MgAl2S4 (magnesium aluminum sulfide) (I-4, #82) / r²SCAN / B/G 1.85 / longitudinal wave velocity 5.88 km/s / transverse elastic wave velocity vt 3.29 km/s / Debye velocity 3.67 km/s / ΘD 389 K / theoretical minimum κL 0.88 W/(m·K)
La5YAg6 (Cmmm) / r²SCAN (remark: metallic, and in good metals electrons carry most of the heat) / B/G 3.07 / longitudinal wave velocity 3.34 km/s / transverse elastic wave velocity vt 1.59 km/s / Debye velocity 1.79 km/s / ΘD 177 K / theoretical minimum κL 0.40 W/(m·K)